Simulation summary

Compound & Space group & Case & Theory & Remark & Result \\
\hline
diamond cubic Si & Fd-3m & Au on Si's site next to Ga on Si's site, charge -1, spin 1/2, about Cs symmetry, nucleus: Ga with 3 Si at 2.39 Å and 1 Au at 2.65 Å, part of the defect, 3.89 Å from the atom with the most spin & HSE06 & - & Voronoi atomic spin population ρ 0.008 electrons; s-projected spin magnetization within the atom's PAW sphere -0.001 electrons; site-projected net spin of p character (PAW sphere) 0.004 electrons; integrated d spin density inside the atomic PAW sphere 0.006 electrons \\
polar orthorhombic hafnia & Pca2_1, no. 29 & C–Si defect pair (C_{O}–Si_{Hf}), charge +1, spin 1/2, on the O site with 4 Hf at a mean 2.18 Å, about C1 symmetry, nucleus: Hf with 6 O at 1.99 to 2.28 Å and 1 C at 2.35 Å, 2.35 Å from the atom with the most spin & PBEsol on HSE06 geometries & the electron may be partly the host's own & Voronoi atomic spin population ρ 0.002 electrons \\
4H-SiC & P63mc & Ag on Si's site, 4H polytype, charge 0, spin 3/2, on the hexagonal site of Si, about C3v symmetry, nucleus: Si with 4 C at 1.85 to 1.88 Å, 3.12 Å from the atom with the most spin, mean of 3 alike & DD-PBE0 on HSE06 geometries & - & Voronoi atomic spin population ρ 0.013 electrons \\
A-type lanthana & - & F–Zr defect pair (F_{O}–Zr_{La}), charge +1, spin 1/2, on the O site with 6 La at a mean 2.73 Å, about C1 symmetry, nucleus: La with 7 O at 2.34 to 2.78 Å, 6.39 Å from the atom with the most spin & HSE06 & - & Voronoi atomic spin population ρ 0.003 electrons; integrated d spin density inside the atomic PAW sphere 0.002 electrons; f-projected spin magnetization within the atom's PAW sphere 0.001 electrons \\
cubic Y2O3 & Ia-3 & Si on Y's site next to Zr on Y's site, charge +1, spin 1/2, on the Y site with 6 O at a mean 2.28 Å and the Y site with 6 O at a mean 2.28 Å, about C1 symmetry, nucleus: Y with 6 O at 2.21 to 2.66 Å, 3.98 Å from the atom with the most spin & PBEsol on HSE06 geometries & this charge is never the stable one & Voronoi atomic spin population ρ 0.126 electrons \\